Simulation summary

1. Cu3O5Zn2 (space group R-3m): DFT (PBE) E_f -0.69 eV per atom
2. ordered Ge0.25Si0.75O2 (space group P321), P321 chemical order, 12% hetero-pairs: rigid-ion Morse (force field) E − E(P3 ordering) 1.381 meV/atom
3. Al5Co2IrMnPt (space group Pm): DFT (PBEsol) E_f -0.68 eV per atom
4. Mo2Se8TaW (space group Pmm2), +1% isotropic strain within the (010) plane: GFN1-xTB (tight binding) mean atomic volume 19.4 Å³ per atom
5. GaInAsSb (space group R3m): DFT (PBEsol) (remark: without LO-TO splitting) ω_max(Γ) 240 cm⁻¹
6. L1₁-ordered CuPt, same cell size and shape as NiPt: DFT (PBEsol) mean NN distance 2.603 Å, mean bond length between the Cu site and its 12 nearest neighbours 2.640 Å
7. Mn3FeSi2O8 (space group P21): r2SCAN meta-GGA maximum site-projected spin moment 4.560 μ_B
8. In3AlN4 (space group Pm), -1% uniaxial strain along [100]: r2SCAN meta-GGA longest In bond length in the first coordination shell 2.226 Å, mean ε_trans 0.263 %